thermal ALD process for Mo5Si3 with MoF6 as the first precursor and SiH4 as the second reactant on Si-terminated Mo5Si3(110), doses: 10 Pa for 2 s then 100 Pa for 10 s, with 5 s purges
functional: a mean-field microkinetic model on RPBE//rev-vdW-DF2 (worse than guessing on published processes)
remark: this model missed its lab check; some by-products' volatility is assumed; saturation is unsure, as dense layers rebuild the surface; no growth of Mo5Si3; that may be false, as this functional puts deposition too far uphill
net number of Mo atoms deposited per unit area per cycle at 100 °C: 0.00 atoms/nm²
net number of Si atoms deposited per unit area per cycle at 100 °C: 0.00 atoms/nm²
net number of Mo atoms deposited per unit area per cycle at 200 °C: 0.00 atoms/nm²
net number of Si atoms deposited per unit area per cycle at 200 °C: 0.00 atoms/nm²

MoSi2 [I4/mmm], dissolved Ir, rich limits set by the pure elements or spontaneous vacancies, ignoring other compounds
functional: PBEsol on r²SCAN geometries
remark: the same calculation in r2SCAN missed its lab check; may not be converged with the cell's size; this route is in doubt
activation energy for Mo-vacancy-mediated diffusion at equilibrium under Mo-rich conditions, referenced to the most stable site: 9.68 eV
equilibrium activation energy for diffusion by the Si vacancy mechanism, relative to its most stable site (Mo-rich limit): 2.87 eV
equilibrium activation energy for diffusion by the Mo vacancy mechanism, relative to its most stable site (Si-rich limit): 7.87 eV
activation energy for Si-vacancy-mediated diffusion at equilibrium under Si-rich conditions, referenced to the most stable site: 6.48 eV

cubic In2O3, N incorporated on the O sublattice, M_tot = 0 μ_B at q = +1, M_tot = 1 μ_B at q = 0
functional: DD-r²SCAN
remark: one charge is never the lowest (negative U)
offset ΔQ of the potential energy curve minima for charge states +1 and 0: 5.67 amu^½ Å
largest single-atom relaxation between charge states +1 and 0: 0.80 Å

the aqueous cleavage of the Ge-Ge bond of GeH2(OH)-GeH3 (a cluster model of germanium) by acid hydrolysis with H3O⁺, 3 further explicit waters, etchant at 1 mol/L, direct path with no adduct
functional: ωB97M-V/SMD//B3LYP-D4
remark: this method missed its lab check; probably too high, as the hydronium must stay beside the bond
electronic energy of the entrance-channel complex relative to the separated-reactant asymptote: -44.6 kJ mol⁻¹
electronic energy of the transition state relative to the separated reactants (Ge-O forms, Ge-Ge breaks and H transfer): 130.0 kJ/mol
electronic energy of the exit-channel complex relative to the separated-reactant asymptote: -36.7 kJ mol⁻¹

unmodified anatase TiO2(001), etch step *TiCl + HCl(g) → *TiCl-Cl + H (on 1 O) (HCl splitting its H-Cl bond; once the site has reacted with 1 HCl), lateral cell area of 1.28 nm²
functional: ωB97M-V//r²SCAN+rVV10
remark: not checked against measurements; a barrierless path may exist; a higher saddle may lie on the way; the saddle covers only a later part of the step; the surface is metastable, as it has a lower form
intrinsic barrier from the adsorbed state: 0.35 eV
saddle-point energy relative to the separated reactants: 0.10 eV
effective activation energy Ea,eff (largest uphill climb from any state to a later one): 0.35 eV

(10-10)-oriented AlN with one Al–OH bond per surface Al and one N–H bond per surface N, etch step *Al + *OH + HCl(g) + H2O(g) → *Al-Cl + H2O(g) + H2O(g) (HCl turning OH into H2O, with H2O as the proton's relay), periodic slab with a lateral area of 0.93 nm²
functional: rev-vdW-DF2//r²SCAN+rVV10
remark: not checked against measurements; a higher saddle may lie on the way; the saddle covers only a later part of the step; the surface is metastable, as it has a lower form
activation barrier from an intermediate: 0.66 eV
saddle-point energy relative to the separated-reactant asymptote: -0.60 eV
effective activation energy Ea,eff (largest rise from any state to any subsequent state, desorption included): 1.09 eV

α-cristobalite SiO2(101) surface with 4.9 single silanol groups per nm², C atom (in C2H5Cl3W; bonded to 3 H and C) of the adsorbed product of the step O-WCl4* + BEt3 → O-WEtCl3* + BEt2Cl (earlier: WCl5 binds at O-H and loses Cl as HCl), θ = 0.61 nm⁻²
functional: HSE06 ΔSCF on r²SCAN+rVV10 geometries
remark: not checked against measurements; the product may have lower forms
core-level C 1s binding-energy shift (relative to C bonded to 3 H and C in gaseous BEt3): -0.05 eV

amorphous In-Zn oxide (In:Zn = 1:5), O atom (bonded to 1 In and 3 Zn; 2.69 Å from the defect) at an O vacancy (charge +2; the missing O was bonded to 1 In and 3 Zn; nearest metals Zn at 2.4 Å, Zn at 2.5 Å, Zn at 2.7 Å, Zn at 3.1 Å and In at 3.1 Å)
functional: HSE06 on r²SCAN geometries
remark: such values missed their lab check; a learned potential made the glass; includes a lasting rearrangement of the glass
¹⁷O quadrupolar coupling constant C_Q: -2.21 MHz

β-SiC, W incorporated on the Si sublattice, +1 charge state with 1 unpaired e⁻, excluding scattering by free carriers
functional: HSE06 (partly with r²SCAN force constants) + T-matrix and Boltzmann transport
remark: the same calculation in r2SCAN missed its lab check on dopants that give free carriers; the defect's scattering is probably a little low; leaves out scattering by the defect's spin or reorientation; from a small supercell, whose images affect the defect strongly; the force constants are rough
lattice contribution to the thermal conductivity at 300 K with 1 × 10¹⁷ defects per cm³: 534 W m⁻¹ K⁻¹
phonon heat conductivity for 1 × 10¹⁸ defects per cubic centimetre at 300 K: 491 W m⁻¹ K⁻¹
lattice heat conductivity for 1 × 10¹⁹ defects per cubic centimeter at 300 K: 356 W m⁻¹ K⁻¹
κph (T = 300 K, N_def = 1 × 10²⁰ cm⁻³): 155 W m⁻¹ K⁻¹

amorphous indium-zinc oxide (2:1 In:Zn), In atom (bonded to 5 O; to 6 O without the defect; 2.06 Å from the defect) at an O vacancy (charge 0; the missing O was bonded to 3 In; nearest metals In at 1.6 Å, In at 2.0 Å, In at 2.1 Å, Zn at 3.6 Å and Zn at 3.6 Å)
functional: HSE06 on r²SCAN geometries
remark: such values missed their lab check, which had only other elements; a learned potential made the glass
¹¹⁵In quadrupolar coupling constant C_Q: -202 MHz

free-standing 2H-MoTe2 monolayer with Fe at the Te site
functional: r²SCAN+rVV10
remark: a lower bound, as the guest's own compounds aren't counted; not checked against measurements
neutral dopant formation energy in Mo-rich conditions with bcc Fe as the dopant reference: 2.85 eV
neutral dopant formation energy in Te-rich conditions with bcc Fe as the dopant reference: 3.18 eV

germanium on the gallium site near the interface of Al2O3 on cation-terminated In0.5Ga0.5As(001), interface 1 (cation-terminated upper (001) face of In0.5Ga0.5As under Al2O3), 3.6 Å into In0.5Ga0.5As
functional: HSE06
remark: one site in one model; shallow levels aren't counted
stable charge state for EF from EV to EC in In0.5Ga0.5As: 1 e